First-principles data

Q: What does PW91 give for a (11$\bar{2}$0)-oriented Ga$_2$NP surface (P3m1) (d$_{slab}$ = 5.3 Å) (remark: doubtful: it includes the strain energy of another functional's geometry)?
A: The γ$_{surf}$ is 0.7 J m-2.